## Ta3Nb2VC6 in C2/m, neutral Nb vacancy, 36-atom cell
r2SCAN results
mean outward shift of the defect site's first shell of neighbours: 0.025 Å
largest shift of a host atom: 0.167 Å

## Ca3Ni4In4 in I-43m
PBEsol results
energy of formation: -0.33 eV/atom

## TiMo₃ in Immm, (0 1 0) face, d_slab = 6.6 Å
LDA results
theoretical band gap: 0.00 eV

## manganese gallate in I-4, Pb incorporated on the Ga sublattice (Pb_Ga) (site 2 of 2), substituted fraction x = 1/10
SCAN+rVV10 results
remark: doubtful: it includes the strain energy of another functional's geometry
substitution energy: 3.41 eV

## CaCo₂As₂ in I4/mmm
vdW-DF-cx results
net moment: 0.24 μB/atom

## CoCu₃ in P-6m2
MACE-MPA-0 (machine-learned potential) results
elastic constant C44: 41.47 GPa
Poisson's ratio (Hill average): 0.344
longitudinal speed of sound in a polycrystal: 4.876 km/s
transverse speed of sound in a polycrystal: 2.374 km/s
elastic Debye temperature: 349.8 K

## Ru₂FeAl in P4/mmm, neutral Fe monovacancy (V_Fe), supercell of 32 atoms
PBEsol results
density of states within about 0.4 eV of the Fermi level: 0.779 states/eV per atom
spin polarisation near the Fermi level: 2.18 %
net spin moment of the cell: 19.39 μB
largest spin moment on one atom: 2.635 μB

## Ca₂HfPt₇P₃ in F222, Pd incorporated on the Pt sublattice (Pd_Pt) (site 2 of 4), substituted fraction x = 1/14
r2SCAN results
density of states within about 0.4 eV of the Fermi level: 0.313 states/eV per atom

## Ba₃SiI₂ in Fddd, (0 1 0) face, d_slab = 3.5 Å
r2SCAN results
electron affinity: 1.75 eV

## Al₅N₃As₂ in C2
PET-MAD-S 1.6 (machine-learned potential) results
bulk modulus: 139 GPa

## Ti₂Ge in P4/nmm, Mn incorporated on the Ti sublattice (Mn_Ti) (5-fold site), substituted fraction x = 1/16
HISS results
remark: doubtful: the cell isn't fully relaxed
density of states within about 0.4 eV of the Fermi level: 0.260 states/eV per atom
spin polarisation near the Fermi level: -11.79 %
net spin moment of the cell: 6.933 μB
largest spin moment on one atom: 4.362 μB

## Sr₂MgGa₇ in P-4m2
r2SCAN results
lattice constant a: 4.401 Å
lattice constant c: 11.05 Å